Simulation summary

LaNiSi2 (No. 166) by r²SCAN -> elastic constant (C11) 228 GPa, elastic constant (C12) 84.1 GPa, elastic constant (C13) 63.7 GPa, elastic constant (C33) 179 GPa, elastic constant (C44) 81.5 GPa, elastic constant (C14) 39.7 GPa
Y4Hf3O12 (No. 2) by r²SCAN -> elastic constant (C11) 301 GPa, elastic constant (C12) 137 GPa, elastic constant (C13) 126 GPa, elastic constant (C22) 251 GPa, elastic constant (C23) 123 GPa, elastic constant (C33) 261 GPa
Cs3Na2SnP3 (No. 64) by r²SCAN+rVV10 -> elastic constant (C11) 49.1 GPa, elastic constant (C12) 6.7 GPa, elastic constant (C13) 15.0 GPa, elastic constant (C22) 47.2 GPa, elastic constant (C23) 15.5 GPa, elastic constant (C33) 36.9 GPa
C3H4N3ORbS3 (No. 2) by r²SCAN+rVV10 -> elastic constant (C24) -4.5 GPa, elastic constant (C25) 1.9 GPa, elastic constant (C26) -3.6 GPa, elastic constant (C34) 5.1 GPa, elastic constant (C35) -13.3 GPa, elastic constant (C36) -3.6 GPa
Tl3Ba2PaS6 (No. 12) by r²SCAN+rVV10 -> elastic constant (C11) 71.8 GPa, elastic constant (C12) 24.9 GPa, elastic constant (C13) 27.2 GPa, elastic constant (C22) 61.3 GPa, elastic constant (C23) 20.7 GPa, elastic constant (C33) 47.8 GPa
Y2PdSi (No. 38) by r²SCAN -> elastic constant (C44) 28.9 GPa, elastic constant (C55) 58.6 GPa, elastic constant (C66) 56.0 GPa
ZnGa2Se2S2 (No. 1) by r²SCAN -> elastic constant (C24) -6.2 GPa, elastic constant (C25) 0.6 GPa, elastic constant (C26) 0.8 GPa, elastic constant (C34) -6.1 GPa, elastic constant (C35) -0.5 GPa, elastic constant (C36) -0.1 GPa
C9H14CuF3O3S (No. 2) by r²SCAN+rVV10 -> elastic constant (C11) 18.9 GPa, elastic constant (C12) 8.5 GPa, elastic constant (C13) 8.0 GPa, elastic constant (C22) 18.6 GPa, elastic constant (C23) 12.7 GPa, elastic constant (C33) 29.1 GPa
Ca2C (No. 123) by r²SCAN -> elastic constant (C11) 67.6 GPa, elastic constant (C12) 6.6 GPa, elastic constant (C13) 11.6 GPa, elastic constant (C33) 63.0 GPa, elastic constant (C44) 14.7 GPa, elastic constant (C66) 13.3 GPa
CsMnGa2(PO4)3·2H2O (No. 15) by r²SCAN+U -> elastic constant (C44) 32.3 GPa, elastic constant (C55) 43.3 GPa, elastic constant (C66) 28.5 GPa, elastic constant (C15) -23.0 GPa, elastic constant (C25) 2.5 GPa, elastic constant (C35) -7.3 GPa
YCoAl3 (No. 62) by r²SCAN -> elastic constant (C44) 84.8 GPa, elastic constant (C55) 42.9 GPa, elastic constant (C66) 76.9 GPa
Ca3Ru2Zn9 (Immm) by r²SCAN -> elastic constant (C44) 16.9 GPa, elastic constant (C55) 40.2 GPa, elastic constant (C66) 49.3 GPa
CoGeF6 (R-3) by r²SCAN+U -> elastic constant (C15) -11.0 GPa
ordered Cs0.5Na0.5ZnP (No. 164) by r²SCAN -> elastic constant (C11) 125 GPa, elastic constant (C12) 33.8 GPa, elastic constant (C13) 12.5 GPa, elastic constant (C33) 51.3 GPa, elastic constant (C44) 18.1 GPa, elastic constant (C14) 5.7 GPa
Zr4Al11Ge (Pmmm) by r²SCAN -> elastic constant (C11) 214 GPa, elastic constant (C12) 67.7 GPa, elastic constant (C13) 58.6 GPa, elastic constant (C22) 211 GPa, elastic constant (C23) 51.7 GPa, elastic constant (C33) 211 GPa
La2SiP4 (No. 11) by r²SCAN -> elastic constant (C46) -3.5 GPa
Ca3Au5 (P-62m) by r²SCAN -> elastic constant (C11) 112 GPa, elastic constant (C12) 60.7 GPa, elastic constant (C13) 50.7 GPa, elastic constant (C33) 78.8 GPa, elastic constant (C44) 31.1 GPa
Sr2ZnBiP (No. 11) by r²SCAN+rVV10 -> elastic constant (C11) 55.8 GPa, elastic constant (C12) 20.5 GPa, elastic constant (C13) 22.0 GPa, elastic constant (C22) 95.7 GPa, elastic constant (C23) 21.5 GPa, elastic constant (C33) 58.1 GPa
AgZnPO4 (I-4) by r²SCAN -> elastic constant (C11) 109 GPa, elastic constant (C12) 66.2 GPa, elastic constant (C13) 74.1 GPa, elastic constant (C33) 89.6 GPa, elastic constant (C44) 19.8 GPa, elastic constant (C66) 19.8 GPa
C9H14N3O10S3Sm (No. 2) by r²SCAN+rVV10 -> elastic constant (C11) 40.7 GPa, elastic constant (C12) 22.0 GPa, elastic constant (C13) 15.5 GPa, elastic constant (C22) 49.9 GPa, elastic constant (C23) 15.3 GPa, elastic constant (C33) 38.8 GPa
CuAgIn4 (I4/mcm) by r²SCAN -> elastic constant (C11) 100 GPa, elastic constant (C12) 46.2 GPa, elastic constant (C13) 50.6 GPa, elastic constant (C33) 109 GPa, elastic constant (C44) 19.8 GPa, elastic constant (C66) 22.7 GPa
FeIn2O4 (No. 141) by r²SCAN+U -> elastic constant (C11) 235 GPa, elastic constant (C12) 93.5 GPa, elastic constant (C13) 124 GPa, elastic constant (C33) 233 GPa, elastic constant (C44) 70.1 GPa, elastic constant (C66) 27.9 GPa
C12H12N4 (No. 14) by r²SCAN+rVV10 -> elastic constant (C44) 10.5 GPa, elastic constant (C55) 5.2 GPa, elastic constant (C66) 2.0 GPa, elastic constant (C15) -1.7 GPa, elastic constant (C25) -0.9 GPa, elastic constant (C35) 2.4 GPa
NbCo2Ru (No. 123) by r²SCAN -> elastic constant (C11) 306 GPa, elastic constant (C12) 164 GPa, elastic constant (C13) 158 GPa, elastic constant (C33) 319 GPa, elastic constant (C44) 167 GPa, elastic constant (C66) 133 GPa